First-principles data

When the (11-20) surface of SrAlSiH (P3m1) (8.4 Å film) is calculated with GGA-PBEsol, the EA is 3.58 eV.
When Heusler MnCo$_2$Si is calculated with r2SCAN-L, the D(E) averaged from about 0.4 eV below to about 0.4 eV above E$_F$ is 0.314 states/eV per atom, the degree of spin polarisation around E$_F$ is 95.33 % and the largest local magnetic moment (spin contribution) is 3.051 Bohr magnetons. When it is measured, the ordered moment is 3.6 μB (L21, for Mn).
When a neutral Cu vacancy (next to 3 Al, 1 Co, 3 Cu and 4 Hf) in Hf2CoCu3Al2 (P3m1) (32-atom cell) is calculated with optB88-vdW, the D(E) averaged from about 0.4 eV below to about 0.4 eV above E$_F$ is 0.565 states/eV per atom.
When Cu$_2$AlTeSe$_2$ (Cmc2$_1$) is calculated with HSE06, the D(E) averaged from about 0.4 eV below to about 0.4 eV above E$_F$ is 0.444 states/eV per atom.